| Compound | Space group | Functional | Result |
|---|---|---|---|
| FeAu3 | P4/mmm | r2SCAN | root-mean-square Fermi velocity 4.34 10⁵ m/s |
| yttrium ruthenium arsenide Y$_3$RuAs$_2$ | P$\bar{3}$m1 | r2SCAN | root-mean-square Fermi velocity 3.53 10⁵ m/s; ratio of the middle to the lowest plasma frequency 1.5 |
| manganese zinc hydride Mn$_2$ZnH | I$\bar{4}$m2 | r2SCAN | root-mean-square Fermi velocity 6.03 10⁵ m/s; excess of the majority spin's squared plasma frequency over the minority's 11.8 eV² |
| Ti-Al compound Ti$_2$Al | I4/mmm | r2SCAN | root-mean-square Fermi velocity 4.05 10⁵ m/s; ratio of the highest to the lowest plasma frequency 2.54 |